Q: What does MACE-MPA-0 (machine-learned potential) give for a neutral Al vacancy in AlBN2 [P3m1] (under -1% of biaxial strain in the (0001) plane, 36-atom cell, from the pure elements)?
A: The E_form is 4.45 eV.

Q: What does PBEsol give for Al6PSb2As3 [Pm]?
A: The mean atomic volume is 24.5 Å³ per atom.